According to HSE, Ti$_{\mathrm{i}}$ in 4H-silicon carbide (4H polytype, charge +3, spin 1/2, about Cs symmetry, nucleus: C with 4 Si at 1.90 to 2.04 Å and 1 Ti at 2.06 Å, 2.06 Å from the atom with the most spin, mean of 2 alike) has a ¹³C isotropic hyperfine parameter a$_{iso}$ of -1.86 MHz, an anisotropic ¹³C HFC A$_{aniso}$ (A∥ = A$_{iso}$ + 2A_aniso) of 5.77 MHz, an atomic spin population (Voronoi partitioning) of 0.061 electrons and a p contribution to the site's PAW-sphere spin magnetisation of 0.026 electrons.